First-principles data

Crystal	Case	Method	Remark	Distance from the projectile to its nearest atom (at 23.8 fs) [Å]	Distance from the projectile to its nearest atom (at 28.3 fs) [Å]	Distance from the projectile to its nearest atom (at 32.1 fs) [Å]	Distance from the projectile to its nearest atom (at 35.7 fs) [Å]	Distance from the projectile to its nearest atom (at 39.2 fs) [Å]	Distance from the projectile to its nearest atom (at 42.7 fs) [Å]
bare W(100)	one impact of a neutral 8 eV He atom, incident along the normal, on a line that passes 1.16 Å from W at the top and 1.63 Å from W at the top, slab at 0 K, depths below the host's highest atom, negative above it	r2SCAN molecular dynamics	one trajectory, not a mean	1.53	2.04	2.46	2.97	3.36	3.66